* HfSiS (#129): the Boltzmann equation for a metal (r²SCAN, scaled by Ziman's formula, with PBEsol's spin-orbit correction) phonon contribution to the resistivity at 77 K from Ziman's formula with the r2SCAN functional and any spin-orbit coupling (SOC) correction 1.99 micro-ohm cm
* ScSn2 (#63): the Boltzmann equation for a metal (r²SCAN, scaled by Ziman's formula, with PBEsol's spin-orbit correction) phonon contribution to the resistivity at 77 K from Ziman's formula with the r2SCAN functional and any spin-orbit coupling (SOC) correction 3.69 micro-ohm cm
* Ba2PdSn6 (#164): the Boltzmann equation for a metal (r²SCAN, scaled by Ziman's formula, with PBEsol's spin-orbit correction) phonon contribution to the resistivity at 77 K from Ziman's formula with the r2SCAN functional and any spin-orbit coupling (SOC) correction 12.30 micro-ohm cm
* Zr5GeSb3 (#193): the Boltzmann equation for a metal (r²SCAN, scaled by Ziman's formula, with PBEsol's spin-orbit correction) phonon contribution to the resistivity at 77 K from Ziman's formula with the r2SCAN functional and any spin-orbit coupling (SOC) correction 10.14 micro-ohm cm
* AgSbTe (#12): the Boltzmann equation for a metal (r²SCAN, scaled by Ziman's formula, with PBEsol's spin-orbit correction) phonon contribution to the resistivity at 77 K from Ziman's formula with the r2SCAN functional and any spin-orbit coupling (SOC) correction 27.44 micro-ohm cm
* Zr6CoSb2 (#189): the Boltzmann equation for a metal (r²SCAN, scaled by Ziman's formula, with PBEsol's spin-orbit correction) phonon contribution to the resistivity at 77 K from Ziman's formula with the r2SCAN functional and any spin-orbit coupling (SOC) correction 10.13 micro-ohm cm
* Ba2Au3Zn (#44), spin-orbit: if heavy: the Boltzmann equation for a metal (r²SCAN, scaled by Ziman's formula, with PBEsol's spin-orbit correction) phonon contribution to the resistivity at 77 K from Ziman's formula with the r2SCAN functional and any spin-orbit coupling (SOC) correction 8.12 micro-ohm cm
* Y2SbTe (#123): the Boltzmann equation for a metal (r²SCAN, scaled by Ziman's formula, with PBEsol's spin-orbit correction) phonon contribution to the resistivity at 77 K from Ziman's formula with the r2SCAN functional and any spin-orbit coupling (SOC) correction 4.40 micro-ohm cm
* ZrTiIr (#107), spin-orbit: if heavy: the Boltzmann equation for a metal (r²SCAN, scaled by Ziman's formula, with PBEsol's spin-orbit correction) phonon contribution to the resistivity at 77 K from Ziman's formula with the r2SCAN functional and any spin-orbit coupling (SOC) correction 2.71 micro-ohm cm
* Sc4GeTe3 (Cmmm): the Boltzmann equation for a metal (r²SCAN, scaled by Ziman's formula, with PBEsol's spin-orbit correction) phonon contribution to the resistivity at 77 K from Ziman's formula with the r2SCAN functional and any spin-orbit coupling (SOC) correction 5.31 micro-ohm cm
* Sc2SnSb (#63): the Boltzmann equation for a metal (r²SCAN, scaled by Ziman's formula, with PBEsol's spin-orbit correction) phonon contribution to the resistivity at 77 K from Ziman's formula with the r2SCAN functional and any spin-orbit coupling (SOC) correction 6.52 micro-ohm cm
* BaPtSb (#187): the Boltzmann equation for a metal (r²SCAN, scaled by Ziman's formula, with PBEsol's spin-orbit correction) phonon contribution to the resistivity at 77 K from Ziman's formula with the r2SCAN functional and any spin-orbit coupling (SOC) correction 9.84 micro-ohm cm
* 211 MAX phase Ta2AlC: the Boltzmann equation for a metal (r²SCAN, scaled by Ziman's formula, with PBEsol's spin-orbit correction) phonon contribution to the resistivity at 77 K from Ziman's formula with the r2SCAN functional and any spin-orbit coupling (SOC) correction 2.11 micro-ohm cm
* HfTiCu (#129): the Boltzmann equation for a metal (r²SCAN, scaled by Ziman's formula, with PBEsol's spin-orbit correction) phonon contribution to the resistivity at 77 K from Ziman's formula with the r2SCAN functional and any spin-orbit coupling (SOC) correction 6.54 micro-ohm cm
* YIr3P (#107): the Boltzmann equation for a metal (r²SCAN, scaled by Ziman's formula, with PBEsol's spin-orbit correction) phonon contribution to the resistivity at 77 K from Ziman's formula with the r2SCAN functional and any spin-orbit coupling (SOC) correction 7.42 micro-ohm cm
* La3HgO (#74): the Boltzmann equation for a metal (r²SCAN, scaled by Ziman's formula, with PBEsol's spin-orbit correction) phonon contribution to the resistivity at 77 K from Ziman's formula with the r2SCAN functional and any spin-orbit coupling (SOC) correction 14.00 micro-ohm cm